DFT results

Compound	Space group	Method	Remark	Result
YPt2Si2	P4/nmm	r²SCAN	metallic, and in good metals electrons carry most of the heat	Debye average elastic wave velocity (vm) 2.19 km/s; longitudinal sound velocity along the fastest direction 5.04 km/s; minimum acoustic velocity v_min over all propagation directions 0.97 km/s; polycrystalline specific acoustic impedance ρv_L 47.8 MRayl; Cahill's glass limit of the phonon thermal conductivity at 300 K 0.66 W/(m·K)
Al1 Mg1 Mn1	Imma	r²SCAN	-	largest local moment 3.51 μ_B; μ0M 0.00 T; magnitude of the spin polarisation P at the Fermi energy 0.0 %; magnetic energy difference ΔE = E_other − EFM (lowest-energy other order) -17.1 meV per magnetic atom
Cd2 Si1 Te4	I-42m	HSE06 with spin-orbit coupling	-	HSE06 band-gap energy (SOC included) 2.22 eV; spin splitting at the top of the valence band with the HSE06 hybrid functional 0.000 meV; HSE06 Rashba coefficient αR at the VBM 0.08 eV Å; HSE06 spin splitting at the conduction band minimum 2 meV; CBM Rashba splitting coefficient calculated with HSE06 0.10 eV Å; single-axis share of the spin texture at the conduction band minimum in HSE06 50 %
Ir1 N2 Th2	I4/mmm	r²SCAN	-	heat of formation -1.11 eV atom⁻¹